DFT results

When a freestanding sheet of brucite MgH2O2 (1 layer) is calculated with optB86b-vdW, the hole conductivity effective mass (directional harmonic mean) is 1.121 m0.
When cubic Ag2O (Pn-3m) is calculated with DFT-HSE06, the calculated minimum direct energy gap is 1.226 eV. Measurements on it find a band gap of 1.2 eV.